First-principles data

Q: What does rVV10 give for a sheet of manganese(III) chloride (MnCl3) in P3212 (1 layer) (remark: not the ground state)?
A: The average nearest-neighbor distance ⟨d_NN⟩ is 2.280 Å, the vertical height h between the lowest and highest atoms is 2.759 Å, the unit-cell parameter a is 6.432 Å and the lattice parameter b is 10.12 Å.

Q: What does r²SCAN+D3(BJ) give for a sheet of 2H-lead iodide (3 layers)?
A: The average nearest-neighbor distance ⟨d_NN⟩ is 3.243 Å, the vertical height h between the lowest and highest atoms is 17.97 Å and the mean layer spacing is 7.105 Å.

Task: estimate the DFT-PBEsol result for the (0001) facet of Re-Ru compound ReRu3 in P63/mmc (6.4 Å film).
Answer: average nearest-neighbor distance ⟨d_NN⟩ 2.575 Å, geometric slab thickness excluding atomic radii 4.128 Å and shortest interatomic distance 2.563 Å

Q: What does DFT-r2SCAN give for the (11-20) PdTeSe surface in P3m1 (7.9 Å film)?
A: The average nearest-neighbor distance ⟨d_NN⟩ is 2.578 Å, the geometric slab thickness excluding atomic radii is 6.344 Å and the shortest interatomic distance is 2.541 Å.

Q: What does DFT-PBEsol give for the (0001) C40 niobium disilicide surface in P6222 (4.4 Å film)?
A: The average nearest-neighbor distance ⟨d_NN⟩ is 2.564 Å, the geometric slab thickness excluding atomic radii is 2.302 Å and the shortest interatomic distance is 2.564 Å.

Q: What does DFT-PBE give for the (110) facet of Ni-Co-Pt-Al compound NiCoPtAl3 in P4mm (6.1 Å film)?
A: The average nearest-neighbor distance ⟨d_NN⟩ is 2.495 Å, the geometric slab thickness excluding atomic radii is 4.322 Å and the shortest interatomic distance is 2.411 Å.

Task: estimate the DFT-PBE result for the (001) B1 scandium phosphide surface (10.6 Å film).
Answer: average nearest-neighbor distance ⟨d_NN⟩ 2.617 Å, geometric slab thickness excluding atomic radii 8.132 Å and shortest interatomic distance 2.575 Å

Q: What does DFT-PBE give for the (10-11) ilmenite sodium niobate surface (17.9 Å film)?
A: The average nearest-neighbor distance ⟨d_NN⟩ is 1.980 Å, the geometric slab thickness excluding atomic radii is 17.38 Å and the shortest interatomic distance is 1.774 Å.